NbCo₂ in Fd3̄m, #227, -1% biaxial strain in the (111) plane by PBEsol -> D(E) averaged from about 0.2 eV below to about 0.2 eV above EF 1.522 states/eV per atom, E_strain 4.110 meV atom⁻¹, direction-averaged in-plane stress σip (positive for tension) -5.258 GPa
NaNiNbO₄ in P4₃22, #95 by PBE+U -> net spin moment 0.00 Bohr magnetons per atom
silica (SiO₂) in I4/mmm, #139, +0.5% biaxial strain in the (001) plane by MACE-MPA-0 (machine-learned potential) -> E_strain 0.454 meV atom⁻¹, direction-averaged in-plane stress σip (positive for tension) 0.812 GPa
SbFeO3 in R3m, +1.5% uniaxial strain along [1-100] by LDA -> lattice parameter c 6.714 Å, crystal density 6.657 g/cm3, mean NN distance 1.929 Å, minimum distance from O to its nearest neighbors 1.884 Å, maximum first-shell O–neighbour separation r_max 2.091 Å, average lateral strain -0.444 %